DFT results

With r2SCAN, we obtain for Ca₂PtGa₁₂ (space group #123) an interband ε2 (3 eV) of 19 and an interband ε2 (5 eV) of 6.4.

Calculations on Au₂InBi (space group #6) with r2SCAN yield an interband ε2 (0.5 eV) of 63, an interband ε2 (0.75 eV) of 73, an interband ε2 (1 eV) of 74, an interband ε2 (1.25 eV) of 57, an interband ε2 (1.5 eV) of 36 and an interband ε2 (2 eV) of 22.